crystal & symmetry & case & method & result \\
\hline
LaScV2O8 & I-4m2 & - & PBEsol & mean electronic relative permittivity 4.726; long-wavelength refractive index (mean over directions) 2.174; birefringence (extraordinary less ordinary index) 0.236 \\
BaWN$_3$ & P1 & neutral point defect V$_{\mathrm{Ba}}$ (site 1 of 2), 30-atom supercell, elemental reference states & MACE-MPA-0+D3(BJ) (machine-learned potential) & formation energy 3.8 eV \\